Simulation summary

With PBEsol + spin-orbit coupling + Landauer transport, we obtain for the F-decorated Σ9 (221)[1-10] symmetric tilt grain boundary in fcc Ir (on Ir sites, solute coverage 4.51 atoms/nm²) (remark: the same calculation in r2SCAN missed its lab check on pure metals' clean boundaries; the solute changed the boundary's structure; may not be converged) a ΔRA relative to the clean boundary of 0.174 fΩ m², a specific resistance (resistance × area) of 0.846 fΩ m², a mean reflection coefficient for electrons of 61.3 % and an areal Landauer conductance of 0.7247 ×10¹⁵ S/m². With PBEsol + Landauer transport, we obtain for the S-decorated (21-31) twin boundary of hcp-Ru (interstitial solute, areal density 1.07 nm⁻²) (remark: the same calculation in r2SCAN missed its lab check on pure metals' clean boundaries; may not be converged) a ΔRA relative to the clean boundary of -0.007 fΩ m², a specific resistance (resistance × area) of 0.760 fΩ m², a mean reflection coefficient for electrons of 53.4 % and an areal Landauer conductance of 0.7034 ×10¹⁵ S/m².